## non-crystalline SiO2 with 4.1 surface OH groups per square nanometer, (cyclopentadienyl)tris(dimethylamido)hafnium adsorbed on a full inhibitor layer of acetic acid (bound by AcOH + OH* → C2H3O2* + H2O; 3.4 per nm²), 1.45 nm² of surface per supercell
rev-vdW-DF2//r²SCAN+rVV10 results
remark: not checked against measurements; one patch of a glass that a learned potential made; the slab has a lower form
molecular ΔE_ads (negative for binding): -0.70 eV